{"formula": "hydrogen interstitial close to the amorphous ZrO2/amorphous Al2O3 interface", "case": "4.7 Å into the amorphous Al2O3 from interface 2, bonded to 1 O at charge +1, bonded to 2 Al at charge -1", "xc": "hybrid DFT (HSE06)", "remark": "one site in one model; one charge is only metastable; its depth differs with its charge; this method missed its lab check", "(+1/0) charge transition level above the VBM of amorphous ZrO2 [eV]": 5.52, "E_C − E_t (+1/0, a-ZrO2) [eV]": -0.45, "(+1/0) charge transition level above the VBM of amorphous Al2O3 [eV]": 5.28, "E_C − E_t (+1/0, a-Al2O3) [eV]": 0.16}
{"formula": "N vacancy near the interface of SiO2 on Si3N4 (model 2)", "case": "0.0 Å into the amorphous Si3N4 from interface 1", "xc": "TASK", "remark": "one site in one model; one charge is only metastable; the glass itself may hold the carrier; the defect moves or rebonds away from this site; its rebonding leaves an atom further out short of a bond; the same calculation in HSE06 missed its lab check", "(+2/+1) charge transition level above the VBM of amorphous Si3N4 [eV]": -0.61}
{"formula": "gaseous GeF4(NMe3)", "case": "name: tetrafluoro(trimethylamine)germanium", "xc": "binary-encounter-Bethe (BEB) theory on G0W0 levels//ωB97X-D3(BJ)", "remark": "not checked against measurements", "Maxwellian EII rate coefficient at kT_e = 2 eV [m³/s]": 8.5e-17, "Maxwellian EII rate coefficient at kT_e = 3 eV [m³/s]": 1.2e-15, "Maxwellian EII rate coefficient at kT_e = 5 eV [m³/s]": 1.2e-14, "Maxwellian EII rate coefficient at kT_e = 10 eV [m³/s]": 8.6e-14}
{"formula": "Al-terminated θ-CuAl2(001) precovered with 2.2 dmap per nm², with AlH(CH3)2 adsorbed", "case": "1.83 nm² cell, dmap: 1-dimethylamino-2-propoxide", "xc": "RPBE//rev-vdW-DF2", "remark": "the same calculation in rev-vdW-DF2 missed its lab check on clean surfaces; the layer rearranges into a higher form than its reference, and a lower one may exist; the clean surface's cell may differ in width; it binds differently on the clean surface", "E_ads − E_ads(clean surface), positive if weaker [eV]": 0.48}
{"formula": "Cl-covered monoclinic HfO2(-111), 9.2 Cl atoms/nm²", "case": "reaction Hf(OH)* + Cl* + H2O(g) → Hf(OH)2* + HCl(g) at a top Hf atom (originally bonded to 4 O and 3 Cl), 1.31 nm² cell", "xc": "r²SCAN+rVV10", "remark": "not checked against measurements; a state may be metastable; includes the strain of a crowded layer; may include a rearrangement of the surface", "reaction energy of the ligand's uptake [eV]": -0.23}
{"formula": "gaseous Zr(MeCp)2Me", "case": "name: methylbis(methylcyclopentadienyl)zirconium", "xc": "binary-encounter-Bethe (BEB) theory on G0W0 levels//ωB97X-D3(BJ)", "remark": "not checked against measurements", "Maxwellian EII rate coefficient at kT_e = 2 eV [m³/s]": 3e-15, "Maxwellian EII rate coefficient at kT_e = 3 eV [m³/s]": 1.5e-14, "Maxwellian EII rate coefficient at kT_e = 5 eV [m³/s]": 7.4e-14, "Maxwellian EII rate coefficient at kT_e = 10 eV [m³/s]": 3.2e-13}
{"formula": "beta-Si3N4", "case": "Tc_Si, charge -2, spin 1/2, about C1 symmetry, nucleus: Si with 4 N at 1.64 to 1.77 Å, 3.03 Å from the atom with the most spin", "xc": "hybrid DFT (HSE06)", "net spin within the atom's Voronoi cell [electrons]": 0.017, "s contribution to the site's PAW-sphere spin magnetisation [electrons]": 0.001, "spin-up minus spin-down p occupation in the atom's PAW sphere [electrons]": 0.003, "d-orbital spin population in the atom's PAW sphere [electrons]": 0.005}
{"formula": "amorphous InGaZnO4 (cooled at 3 K/ps)", "case": "O atom (neighbours Ga at 1.91 Å (which has 5 O), In at 2.09 Å (6 O), Zn at 2.09 Å (5 O), In at 2.29 Å (6 O)), defect-free, quenched sample 5, 1 eV broadening, energy scale calibrated to ZnO's measured peak", "xc": "LAK with a full core hole on r²SCAN geometries", "remark": "not checked against measurements; a learned potential made the glass", "O K-edge σ_abs at peak 1 of 3 [Mb]": 0.92, "O K-edge absorption cross section at the 2nd of 3 peaks [Mb]": 0.91, "oxygen K-edge X-ray absorption cross section at peak 3 of 3 [Mb]": 0.68}